Calculated properties

## C in Fd-3m, Si on C's site next to interstitial H, charge +1, C1 symmetry, atom: the defect's H, with 2 C as neighbours
r2SCAN results
C–H–C bond angle: 141 deg